At the r2SCAN+rVV10 level, monoclinic Hg<sub>2</sub>SiF<sub>5</sub> [Cm] shows a b-axis plasma frequency of 0.29 eV, an ω<sub>p</sub>,c of 1.68 eV and a ħω_p (largest principal component) of 6.03 eV. At the r2SCAN level, Zr2MnB2 [P4/mbm] shows a net magnetic moment μ of 0.00 Bohr magnetons per atom.